First-principles data

Ba₂Te₂SeS in P1, (001)-plane biaxial strain: +1.2% by PET-OMat-S (machine-learned potential) → lowest optical phonon frequency at Γ (imaginary shown as negative) 27.07 cm^-1
ZrNbSn in I4/mmm by PBEsol → lowest optical phonon frequency at Γ (imaginary shown as negative) 85.11 cm^-1
Sr₂CuZn in R3m, +3.6% [112̄0] uniaxial strain by PBEsol → lowest optical phonon frequency at Γ (imaginary shown as negative) 66.97 cm^-1
GeSc₂STe₃ in R3m, (0001)-plane biaxial strain: +0.5% by r2SCAN+rVV10 → lowest optical phonon frequency at Γ (imaginary shown as negative) 35.34 cm^-1
PdMgSn in F4̄3m by LDA → lowest optical phonon frequency at Γ (imaginary shown as negative) 159.9 cm^-1
In₃Al₂P₃As₂ in R3m, at 1.5 GPa by GFN1-xTB (tight binding) → lowest optical phonon frequency at Γ (imaginary shown as negative) 16.38 cm^-1
Na₂ZnSiTe₄ in I4̄ by PBEsol → lowest optical phonon frequency at Γ (imaginary shown as negative) 27.44 cm^-1, direction-averaged optical dielectric constant 6.845, directionally averaged long-wavelength refractive index 2.616
Ca₂Se₃ in I4₁md by r²SCAN → lowest optical phonon frequency at Γ (imaginary shown as negative) -26.44 cm^-1
YTlSSe in P6̄m2 by r²SCAN → lowest optical phonon frequency at Γ (imaginary shown as negative) 33.10 cm^-1, direction-averaged optical dielectric constant 6.899, directionally averaged long-wavelength refractive index 2.627, Δn (ne − no) 0.129
Zr2HfS2Se4 in P3m1, on the lattice of Zr2PtS2Se4 by rVV10 → lowest optical phonon frequency at Γ (imaginary shown as negative) 27.41 cm^-1
Ge₃Sb₂SeTe₅ in R3m by rVV10 → lowest optical phonon frequency at Γ (imaginary shown as negative) 24.54 cm^-1
AuH₄WNS₄ in I4̄, lattice fixed to that of AgH₄WNS₄ by HSE06+D3(BJ) → lowest optical phonon frequency at Γ (imaginary shown as negative) -177.3 cm^-1
MgNbGa₂ in P4/mmm by PET-OMAD-S (machine-learned potential) → lowest optical phonon frequency at Γ (imaginary shown as negative) 143.5 cm^-1
V₆Mo₃ZnSn₂ in Immm, lattice fixed to that of V₆Mo₃Al₂Zn by r²SCAN → lowest optical phonon frequency at Γ (imaginary shown as negative) -64.01 cm^-1
ZnSnO₃ in Amm2 by rigid-ion Morse (force field) → lowest optical phonon frequency at Γ (imaginary shown as negative) -56.90 cm^-1
CaSe3 in Aea2 by PBEsol → lowest optical phonon frequency at Γ (imaginary shown as negative) -57.86 cm^-1
1T-HfS₂ in P3̄m1 by r2SCAN+D3(BJ) → lowest optical phonon frequency at Γ (imaginary shown as negative) 159.4 cm^-1, orientation-averaged phonon thermal conductivity at room temperature 13.31 W m-1 K-1, phonon thermal conductivity κph in the plane normal to c at room temperature 18.49 W m-1 K-1, isotopically pure lattice thermal conductivity κ_pure at room temperature, averaged over x, y and z 13.41 W m-1 K-1
SrAuSi in P6₃/mmc by HSE06 → lowest optical phonon frequency at Γ (imaginary shown as negative) 52.20 cm^-1
Mg2Zn3S4Se in I-4m2 by PBEsol → lowest optical phonon frequency at Γ (imaginary shown as negative) 53.24 cm^-1, direction-averaged optical dielectric constant 5.398, directionally averaged long-wavelength refractive index 2.323, Δn (ne − no) -0.036
AuAgIn₄ in P2/m, lattice fixed to that of AuAgSn₄ by PET-OMAD-S (machine-learned potential) → lowest optical phonon frequency at Γ (imaginary shown as negative) 41.67 cm^-1
Cs₂Li₄AsSb in Pmm2 by HSE06 → lowest optical phonon frequency at Γ (imaginary shown as negative) 29.66 cm^-1
tetragonal SrHfO3 in I4/mcm, +2% biaxial strain in the (001) plane by PBEsol → lowest optical phonon frequency at Γ (imaginary shown as negative) -103.0 cm^-1, direction-averaged optical dielectric constant 4.469, directionally averaged long-wavelength refractive index 2.114, Δn (ne − no) 0.034
RbZnBi in P6̄m2 by PBEsol → lowest optical phonon frequency at Γ (imaginary shown as negative) 55.15 cm^-1
Cs₄ClBr₃ in Pm3̄m by r²SCAN → lowest optical phonon frequency at Γ (imaginary shown as negative) 23.59 cm^-1, direction-averaged optical dielectric constant 2.411, directionally averaged long-wavelength refractive index 1.553, Δn (ne − no) 0.000
SrInAlGe₂ in P3m1 by PET-OMAD-S (machine-learned potential) → lowest optical phonon frequency at Γ (imaginary shown as negative) 64.01 cm^-1
MgZnSSe in P4̄m2, +3% biaxial strain in (001), no Poisson relaxation by r²SCAN → lowest optical phonon frequency at Γ (imaginary shown as negative) 60.59 cm^-1, direction-averaged optical dielectric constant 4.903, directionally averaged long-wavelength refractive index 2.214, Δn (ne − no) -0.048
YRhCoP₂ in I4̄m2 by r²SCAN (remark: not the ground state) → lowest optical phonon frequency at Γ (imaginary shown as negative) 122.4 cm^-1
LiRh₂NiC in P4/mmm by PBEsol → lowest optical phonon frequency at Γ (imaginary shown as negative) 11.77 cm^-1
MgInAl in Imma by PBEsol → lowest optical phonon frequency at Γ (imaginary shown as negative) -59.80 cm^-1
Rh2PtIn in I4/mmm by PET-MAD-S 1.6 (machine-learned potential) → lowest optical phonon frequency at Γ (imaginary shown as negative) 131.7 cm^-1
SiGe in P3m1 by PBEsol → lowest optical phonon frequency at Γ (imaginary shown as negative) 61.02 cm^-1
Cs₂VI₃F in Immm by PET-OMat-S (machine-learned potential) → lowest optical phonon frequency at Γ (imaginary shown as negative) 27.63 cm^-1